Computed values

rVV10 gives Hf2PtSSe3Te2 (Cm) a formation energy referenced to the Cm phases of Hf2PtSe4Te2 and Hf2PtS4Te2 of 11.71 meV per atom.